Ho$_4$RhIn (F-43m)
functional: r2SCAN meta-GGA
ω$_p$: 1.21 eV
rms Fermi velocity ⟨v_F²⟩^(1/2): 1.91 ×10⁵ m/s
resistivity–mean free path product (ρλ): 69.3 ×10⁻¹⁶ Ω m²

NbMoPd$_4$ (Pmmm)
functional: r2SCAN meta-GGA
ω$_p$: 5.57 eV
rms Fermi velocity ⟨v_F²⟩^(1/2): 5.33 ×10⁵ m/s
resistivity–mean free path product (ρλ): 8.95 ×10⁻¹⁶ Ω m²
smallest principal plasma frequency: 3.94 eV
plasma frequency along the direction where it is highest: 6.92 eV
resistivity–mean free path product along the best axis: 6.00 ×10⁻¹⁶ Ω m²